Computed values

According to DFT-r2SCAN, SiO2 in P3121 (α-quartz structure, in compression along [2-1-10], other stresses relaxed) has a distance between the Si-O neighbours that the load stretches most (at 10% compressive strain) of 1.624 Å, a distance between the Si-O neighbours that the load stretches most (at 12% compressive strain) of 1.627 Å, a distance between the Si-O neighbours that the load stretches most (at 14% compressive strain) of 1.631 Å, a distance between the Si-O neighbours that the load stretches most (at 16% compressive strain) of 1.637 Å, a distance between the Si-O neighbours that the load stretches most (at 18% compressive strain) of 1.644 Å and a distance between the Si-O neighbours that the load stretches most (at 19% compressive strain) of 1.648 Å.